Calculated properties

| Formula | Space group | Functional | Result |
|---|---|---|---|
| FeWO3F2 | Cmcm | r2SCAN+U | largest spin magnetic moment in an atom-centered sphere 3.40 μ_B; altermagnetic stabilisation energy, min E$_{other}$ − min E$_{AM}$ -1.7 meV per magnetic atom |
| Sr3Cr2HfO9 | C2 | r2SCAN+U | largest spin magnetic moment in an atom-centered sphere 1.64 μ_B |